DFT results

Task: estimate the EAM (force field) result for FeNi2Au (space group R-3m) (+1.5% biaxial strain in the (0001) plane, other dimensions held).
Answer: ΔE vs. the undeformed cell 5.095 meV/atom and half-trace of the in-plane stress tensor (compression negative) 4.058 GPa